First-principles data

We ran DFT (LDA) on a Sb dopant on a Ta site in B-tantalum pentoxide (1/8 substitution) (remark: doubtful: it includes the strain energy of another functional's geometry) and found that its ΔE_sub is 5.23 eV.